Calculated properties

PET-OMat-S (machine-learned potential) gives a neutral Al antisite on the Ga site (AlGa) (site 4 of 4) in monoclinic Ga2Al2AsSb3 (No. 8) (48-atom cell, from the pure elements) a defect formation enthalpy ΔH_f of 0.0 eV.